[PBE] rock-salt TiN (Fm-3m), neutral N interstitial, 32-atom cell: largest host-atom relaxation distance = 0.648 Å